First-principles data

The reaction Si-O + HF → Si-F + H-O of one molecule with one Si-O bond in porous OSG (SiCOH) with CH3/Si = 2/3 (Si27C18O45H54 cell) (at one 1.63 Å bond picked for a low product, with the attacked Si bonded to 3 O and 1 C, and the leaving O to 2 Si at an angle of 138° to the bond, with the molecule beside it, before it reacts) was studied in r2SCAN+rVV10 (remark: the glass is a bond-switching model), where its interatomic distance from the attacked Si center to the leaving-group O equals 1.66 angstrom, its Si···F separation of the attacked centre and the guest molecule's F equals 3.44 angstrom, its separation of the migrating hydrogen from the molecule-derived fluorine equals 0.95 angstrom and its r(leaving O···transferred H) equals 1.68 angstrom.